Simulation summary

formula	system	method	remark	FWHM at 0 K of the luminescence from electron capture by a centre of charge +2 [eV]	luminescence band width at 0 K for capture of a hole by the defect with charge +1 [eV]
4H-SiC	C–O defect pair (Cᵢ–Oᵢ), N↑ − N↓ equivalent to 0 μB at q = +2 and 1 μB at q = +1	DD-r2SCAN	such values missed their lab check	0.45	0.45